First-principles data

Crystal & Symmetry & Theory & Remark & νLO(Γ) [1/cm] \\
\hline
cubic silicon pyrophosphate & Pa-3 & revPBE & the highest of several & 1277 \\
monoclinic lanthanum vanadate & - & r2SCAN+D3 & the highest of several in any direction & 949 \\
yttrium aluminum garnet (Y3Al5O12) & - & HSEsol & the highest of several & 874 \\
stibnite antimony sulfide & - & r2SCAN+D3 & the highest of several in any direction & 347 \\
cubic indium monotelluride & Fm-3m & vdW-DF3-opt2 & the same as its TO mode, since it is a metal in this method & 86.3 \\
delafossite cuprous ferrite & - & r2SCAN+rVV10 & the highest of several in any direction; with HSE06's ε∞ & 715 \\
rhombohedral cuprous chromite & R-3m & HSEsol & the highest of several in any direction & 799 \\
orthorhombic potassium sulphate & Pnma & r2SCANh & the highest of several in any direction & 1212 \\
rhombohedral tetracesium lead hexabromide & - & PBE & the highest of several in any direction & 119 \\
Mn3O4 & I41/amd & PBE & the highest of several in any direction & 614 \\
orthorhombic lithium metagermanate & Cmc2_1 & r2SCAN0 & the highest of several in any direction & 941 \\
delafossite CuLaO2 & - & revPBE+D3 & the highest of several in any direction & 678 \\
ZnAl2O4 spinel & Fd-3m & r2SCAN+D4 & the highest of several & 837 \\
alpha-KLuW & - & r2SCAN+rVV10 & the highest of several in any direction & 948 \\
perovskite potassium cobalt trifluoride & - & RPBE & the highest of several & 419 \\
hübnerite (manganese(II) tungstate) & - & PBEsol+U, on the crystal relaxed again in that, with a U of 3.9 eV on Mn and 6.2 eV on W & the highest of several in any direction & 869 \\
tetragonal thulium orthophosphate & I4_1/amd & revPBE & the highest of several in any direction & 1129 \\
rutile stannic oxide & P4_2/mnm & HSE06+D3 & the highest of several in any direction & 775 \\
schafarzikite (FeSb2O4) & - & revPBE & the highest of several in any direction & 650 \\
orthorhombic yttrium orthoferrite & - & revPBE & the highest of several in any direction & 544 \\
orthorhombic potassium thioantimonate & - & PBE+D3 & the highest of several in any direction & 374 \\
elpasolite cesium sodium iron chloride & - & PBE+U & the highest of several & 274 \\
pyrope garnet Al2Mg3Si3O12 & - & revPBE+D3 & the highest of several & 1031 \\
tetragonal sodium thioantimonate & P-42_1c & PBE & the highest of several in any direction & 381 \\